rutile TiO₂ with 3 Ti replaced by Sb and 1 by Li in a supercell of 16 formula units, most stable arrangement identified, C2 cell fully relaxed at 0 GPa / r2SCAN+rVV10 (remark: not checked against measurements; the rutile cell can't hold a distortion that may lower it) / maximum displacement of oxygen atoms from their ideal sites 0.11 Å